DFT results

β-LiVAsO5, uniaxial strain ε = +1.5% along [100] by PBE+U → net moment 0.12 μB/atom
Mo2ReS3Se3, sheet, biaxial in-plane strain ε = +2% by MS2 (remark: doubtful) → work function 4.28 eV
hexagonal Zr4AlN3 (#194), 5 GPa by DFT-PBEsol → change in volume -2.441 %
Hf2SSe3, sheet, +6% biaxial strain in its plane by SCAN → ionization energy 6.49 eV